{"formula": "Rh3P2", "sg": "P-4m2", "xc": "r²SCAN", "remark": "has imaginary modes; without LO-TO splitting", "maximum zone-center phonon frequency (no LO-TO splitting) [1/cm]": 413}
{"formula": "MnH2CPO6", "sg": "C2/m, monoclinic", "xc": "r2SCAN+U", "remark": "without LO-TO splitting", "maximum zone-center phonon frequency (no LO-TO splitting) [1/cm]": 3179}
{"formula": "lanthanum cobalt carbide (LaCoC2)", "sg": "Cc, monoclinic", "xc": "r²SCAN", "remark": "without LO-TO splitting", "maximum zone-center phonon frequency (no LO-TO splitting) [1/cm]": 1346}
{"formula": "NaGaGe2O6", "sg": "C2/c, monoclinic", "xc": "r²SCAN", "remark": "without LO-TO splitting", "maximum zone-center phonon frequency (no LO-TO splitting) [1/cm]": 929}
{"formula": "magnesium manganese telluride (MgMn2Te4)", "sg": "Fd-3m, cubic", "xc": "r2SCAN+rVV10", "remark": "without LO-TO splitting", "maximum zone-center phonon frequency (no LO-TO splitting) [1/cm]": 250}
{"formula": "yttrium bismuth sulfide (Y2Bi4S9)", "sg": "P-3c1, trigonal", "xc": "r2SCAN+rVV10", "remark": "without LO-TO splitting", "maximum zone-center phonon frequency (no LO-TO splitting) [1/cm]": 320}
{"formula": "MnVO(PO4)", "sg": "P-1", "xc": "r2SCAN+U", "remark": "without LO-TO splitting", "maximum zone-center phonon frequency (no LO-TO splitting) [1/cm]": 1038}
{"formula": "strontium calcium chromium fluoride (SrCa2CrF8)", "sg": "Pmmm, orthorhombic", "xc": "r2SCAN+U", "remark": "has imaginary modes; without LO-TO splitting", "maximum zone-center phonon frequency (no LO-TO splitting) [1/cm]": 428}